Computed values

We ran DFT (r2SCAN) on an O atom (bonded to 1 In, 1 Ga and 1 Zn; 3.75 Å from the defect) at interstitial H (charge -1; as a hydroxyl; nearest metals Zn at 2.4 Å, Zn at 2.5 Å, Zn at 2.6 Å, In at 2.6 Å and Ga at 2.8 Å) in non-crystalline InGaZnO$_4$ (remark: not checked against measurements; a learned potential made the glass; it may ionize in a larger cell; metals trap two of the electrons, and in HSE06 such forms are almost never as stable as charge +1; without the cell's charged background, about 0.2 eV higher per unit of positive charge; with the core hole its sign may differ) and found that its initial-state contribution to the O 1s binding energy shift from the average over O atoms in the defect-free film is -0.25 eV and its initial-state oxygen 1s core-electron binding energy minus that of the same atom without the defect is -0.07 eV.